r2SCAN meta-GGA run on DyCr4Al8 (I4/mmm) finished: percent change of axes for 1 percent of volume (a) = 0.31, percent change of axes for 1 percent of volume (c) = 0.38
r2SCAN meta-GGA run on Hf5CuSb3 (P63/mcm) finished: percent change of axes for 1 percent of volume (a) = 0.34, percent change of axes for 1 percent of volume (c) = 0.33
r2SCAN meta-GGA run on Ti2SnO6 (P-31m) finished: percent change of axes for 1 percent of volume (a) = 0.27, percent change of axes for 1 percent of volume (c) = 0.47
r2SCAN+rVV10 run on platinum diselenide (R-3m) finished: percent change of axes for 1 percent of volume (a) = 0.09, percent change of axes for 1 percent of volume (c) = 0.82
r2SCAN meta-GGA run on aluminium phosphate (P6222) finished: percent change of axes for 1 percent of volume (a) = 0.38, percent change of axes for 1 percent of volume (c) = 0.23
r2SCAN meta-GGA run on Zr2Ge (P-62m) finished: percent change of axes for 1 percent of volume (a) = 0.30, percent change of axes for 1 percent of volume (c) = 0.41
r2SCAN meta-GGA run on Ti3AlC2 (P63/mmc) finished: percent change of axes for 1 percent of volume (a) = 0.31, percent change of axes for 1 percent of volume (c) = 0.39
r2SCAN meta-GGA run on CuFe2Rh3S8 (R3m) finished: percent change of axes for 1 percent of volume (a) = 0.28, percent change of axes for 1 percent of volume (c) = 0.44
r2SCAN meta-GGA run on orthorhombic beryllium silicon nitride (Pna21) finished: percent change of axes for 1 percent of volume (a) = 0.31, percent change of axes for 1 percent of volume (b) = 0.35, percent change of axes for 1 percent of volume (c) = 0.33
r2SCAN+rVV10 run on MgBeTe2 (I-42d) finished: percent change of axes for 1 percent of volume (a) = 0.28, percent change of axes for 1 percent of volume (c) = 0.44
r2SCAN meta-GGA run on Ru3IrO8 (Immm) finished: percent change of axes for 1 percent of volume (a) = 0.19, percent change of axes for 1 percent of volume (b) = 0.42, percent change of axes for 1 percent of volume (c) = 0.40
r2SCAN+U run on HfVO4 (P2/c) finished: percent change of axes for 1 percent of volume (a) = 0.27, percent change of axes for 1 percent of volume (b) = 0.48, percent change of axes for 1 percent of volume (c) = 0.24
r2SCAN meta-GGA run on sillimanite (Al2SiO5) (Pnma) finished: percent change of axes for 1 percent of volume (a) = 0.48, percent change of axes for 1 percent of volume (b) = 0.19, percent change of axes for 1 percent of volume (c) = 0.33
r2SCAN meta-GGA run on CuCrTeO6 (P42nm) (remark: In frozen waves, with the same functional and other k-points, the mode nearest to the one at 33 cm⁻¹ lies at 56, so that frequency is doubtful) finished: percent change of axes for 1 percent of volume (a) = 0.41, percent change of axes for 1 percent of volume (c) = 0.18
r2SCAN meta-GGA run on LaNiGa2 (Cmmm) finished: percent change of axes for 1 percent of volume (a) = 0.34, percent change of axes for 1 percent of volume (b) = 0.27, percent change of axes for 1 percent of volume (c) = 0.39
r2SCAN meta-GGA run on Ca3Ga2P4 (C2/c) finished: percent change of axes for 1 percent of volume (a) = 0.31, percent change of axes for 1 percent of volume (b) = 0.26, percent change of axes for 1 percent of volume (c) = 0.44